First-principles data

We ran r2SCAN on Bi2SiO5 (Cmc21) and found that its theoretical density is 7.82 g/cm^3, its decomposition energy (negative if stable) is 11 meV per atom and its cohesive energy (E_coh) is 4.91 eV per atom.

We ran r2SCAN on NaAlS2 (I4/mcm) and found that its calculated direct gap Eg^dir is 4.21 eV.